DFT results

gas-phase dissociation WCpH2 → WH2 + Cp by PBE0-D3(BJ)//ωB97X-D3(BJ) (remark: not checked against measurements; a ground state's spin is unsure) → bond dissociation energy at 0 K 4.17 eV
HCOOH on an otherwise clean Ir(111) surface, intact molecule, surface coverage 0.98 nm^-2 by r2SCAN+rVV10 → net Bader charge on the adsorbate 0.02 e, work function change on adsorption -0.80 eV
Pt(111) with 0.9×10¹⁴ F/cm² on its terrace, etch step *PtF3 + *F → PtF4(g) (the Pt is an adatom, and takes F from the terrace), surface area of 1.07 nm² per cell by transition-state theory on RPBE//r2SCAN+rVV10 (remark: not checked against measurements; its electronic state is in doubt; the products lie above the transition state) → log10 of the rate constant of crossing the barrier in s⁻¹ (25 °C) 0.8, log10 of the rate constant of crossing the barrier in s⁻¹ (250 °C) 5.8, log10 of the rate constant of crossing the barrier in s⁻¹ (600 °C) 8.5
2H-MoS2, hydrogen-for-sulfur substitution (HS), chemical potentials referenced to the elemental phases by rev-vdW-DF2 with HSE06 band edges (remark: not checked against measurements) → formation energy with Fermi level in mid gap 2.78 eV, most stable charge with Fermi level in mid gap 0.00 e
CF3COOH/α-Al2O3(0001) adsorption system, fluorinated surface with 15.3 bridging fluorine atoms/nm², intact molecule, surface coverage 0.73 nm^-2 by HSE06-D3//r2SCAN+rVV10 (remark: not checked against measurements) → adsorption energy (negative if bound) -0.31 eV
baddeleyite-type HfO2, manganese-for-hafnium substitution (MnHf), charge 0, spin 3/2, about C1 symmetry, nucleus: O with 1 Mn at 2.05 Å and 3 Hf at 2.16 to 2.27 Å, 2.05 Å from the atom with the most spin by r2SCAN on HSE06 geometries → quadrupole coupling eQVzz/h of ¹⁷O -2.76 MHz, net spin on the atom (in its Voronoi cell) -0.005 electrons
Hf0.5Zr0.5O2 (T phase, P42/nmc symmetry), film constrained in plane to the (101) net of the polar phase, biaxially strained by +1%, own lowest-energy orientation, alloy modeled by one Hf16Zr16O64 SQS by r2SCAN (remark: not checked against measurements) → shortest edge of the pseudocubic cell 5.076 Å, middle edge of the pseudocubic cell 5.101 Å, longest edge of the pseudocubic cell 5.225 Å
clean (111) surface of germanium in its 2×2 adatom reconstruction, neutral Si atom on Ge's site, A = 1.66 nm² per surface cell by rev-vdW-DF2//r2SCAN+rVV10 (remark: r2SCAN+rVV10 missed its lab check) → segregation energy from the sixth atomic layer to an adatom's place (negative if favourable) 0.44 eV, segregation energy from the sixth atomic layer to the top atomic layer (a site that bears an adatom) (negative if favourable) 0.18 eV, segregation energy from the sixth atomic layer to the top atomic layer (a threefold site) (negative if favourable) 0.38 eV, segregation energy from the sixth atomic layer to the second atomic layer (negative if favourable) 0.01 eV, segregation energy from the sixth atomic layer to the third atomic layer (negative if favourable) 0.00 eV